## ZnNi3O4 (C2/m)
DFT (PBE) results
computed band gap: 0.6 eV